Simulation summary

r2SCAN gives interstitial O near the interface of SiO2 with the polar 4H-SiC faces, (0001) and (000-1) (SiO2/4H-SiC interface 2 (C face, (000-1)), 4.9 Å into the 4H-SiC, bonded to 1 C and 2 Si for q = +2, to 3 Si for q = -2) (remark: one site in one model; one charge is only metastable; the same calculation in HSE06 missed its lab check) a transition level above valence band of 4H-SiC (+2/+1) of -0.45 eV, a transition level above valence band of 4H-SiC (+1/0) of -0.19 eV and a transition level above valence band of 4H-SiC (0/-1) of 2.92 eV.